compound & symmetry & case & theory & remark & result \\
\hline
indium aluminum nitride InAlN2 & Pmc21 & Ni-on-In substitution (Ni_In) & r2SCAN, against HSE06's band edges & - & defect's donor level, below the conduction-band bottom 1.98 eV; defect's acceptor level, above the valence-band top 1.96 eV; defect's deepest level, from the nearer band edge 0.54 eV \\
Bi2Te3 (bismuth telluride) & C2/m & Mg in an interstitial position (Mg_i) & a hydrogen-like model (on r2SCAN+rVV10's band mass) & a hydrogen-like estimate & defect's donor level, below the conduction-band bottom 0.00 eV; defect's deepest level, from the nearer band edge 0.00 eV \\
ZrO2 & Pca21 & Nb on Zr's site & r2SCAN, against HSE06's band edges & - & defect's donor level, below the conduction-band bottom 1.65 eV; defect's acceptor level, above the valence-band top 4.24 eV; defect's deepest level, from the nearer band edge 1.65 eV \\
β-MgMoO4 & C2/m & interstitial Cd & r2SCAN, against HSE06's band edges & - & defect's donor level, below the conduction-band bottom 1.45 eV; defect's acceptor level, above the valence-band top 4.74 eV; defect's deepest level, from the nearer band edge 1.82 eV \\
Ca4Bi6O13 & Amm2 & interstitial C & r2SCAN, against HSE06's band edges & - & defect's donor level, below the conduction-band bottom 0.45 eV; defect's deepest level, from the nearer band edge 0.81 eV \\
CdZnSi2As4 & I-4 & Sb-on-Si substitution (Sb_Si) & r2SCAN, against HSE06's band edges & - & defect's donor level, below the conduction-band bottom 0.51 eV; defect's acceptor level, above the valence-band top 1.58 eV; defect's deepest level, from the nearer band edge 0.51 eV \\
yttrium aluminum nitride YAl7N8 & Cm & Co-on-Al substitution (Co_Al) & r2SCAN, against HSE06's band edges & - & defect's donor level, below the conduction-band bottom 3.50 eV; defect's acceptor level, above the valence-band top 2.10 eV; defect's deepest level, from the nearer band edge 2.10 eV; peak of the defect's emission 1.87 eV; defect's classical barrier to capture 1.55 eV \\
rhombohedral LaAlO3 & R-3c & interstitial Na & r2SCAN, against HSE06's band edges & - & defect's donor level, below the conduction-band bottom 0.60 eV; defect's deepest level, from the nearer band edge 0.60 eV \\
GeSiO4 & P3121 & Mn-on-Ge substitution (Mn_Ge) & r2SCAN, against HSE06's band edges & - & defect's donor level, below the conduction-band bottom 4.34 eV; defect's acceptor level, above the valence-band top 3.82 eV; defect's deepest level, from the nearer band edge 2.68 eV \\
Y3Si6N11 & P4bm & Li in an interstitial position (Li_i) & r2SCAN, against HSE06's band edges & - & defect's donor level, below the conduction-band bottom 0.51 eV; defect's deepest level, from the nearer band edge 0.51 eV \\
barium aluminum oxide BaAl4O7 & Pnma & Sc in an interstitial position (Sc_i) & a hydrogen-like model (on r2SCAN's band mass) & a hydrogen-like estimate & defect's donor level, below the conduction-band bottom 0.04 eV \\
SiB3 (silicon triboride) & Imma & Sb-on-Si substitution (Sb_Si) & a hydrogen-like model (on r2SCAN's band mass) & a hydrogen-like estimate & defect's donor level, below the conduction-band bottom 0.05 eV; defect's deepest level, from the nearer band edge 0.05 eV \\
GeSi3 & P-4m2 & Cu in an interstitial position (Cu_i) & r2SCAN, against HSE06's band edges & - & defect's donor level, below the conduction-band bottom 0.16 eV; defect's deepest level, from the nearer band edge 0.16 eV \\
magnesium cadmium sulfide Mg3CdS4 & P-43m & Pd-on-Mg substitution (Pd_Mg) & r2SCAN, against HSE06's band edges & - & defect's donor level, below the conduction-band bottom 2.65 eV; defect's acceptor level, above the valence-band top 2.34 eV; defect's deepest level, from the nearer band edge 1.43 eV \\
GeSi7 & P-43m & Li in an interstitial position (Li_i) & a hydrogen-like model (on r2SCAN's band mass) & a hydrogen-like estimate & defect's donor level, below the conduction-band bottom 0.03 eV; defect's deepest level, from the nearer band edge 0.03 eV \\
4H-silicon carbide & - & Co-on-Si substitution (Co_Si) & r2SCAN, against HSE06's band edges & - & defect's donor level, below the conduction-band bottom 1.82 eV; defect's acceptor level, above the valence-band top 1.73 eV; defect's deepest level, from the nearer band edge 1.42 eV \\